DFT results

With PBEsol (partly with r²SCAN force constants) + T-matrix and Boltzmann transport, we obtain for boron replacing aluminum (B_Al) in B3 AlSb (neutral charge state, defect density 1×10²⁰ cm⁻³) (remark: the same calculation in r2SCAN missed its lab check) a mean phonon-defect scattering rate from the force-constant change alone (0.5 THz) of 0.031 ns⁻¹, a mean phonon-defect scattering rate from the force-constant change alone (1 THz) of 0.76 ns⁻¹, a mean phonon-defect scattering rate from the force-constant change alone (1.5 THz) of 15 ns⁻¹, a mean phonon-defect scattering rate from the force-constant change alone (2 THz) of 66 ns⁻¹ and a mean phonon-defect scattering rate from the force-constant change alone (3 THz) of 61 ns⁻¹.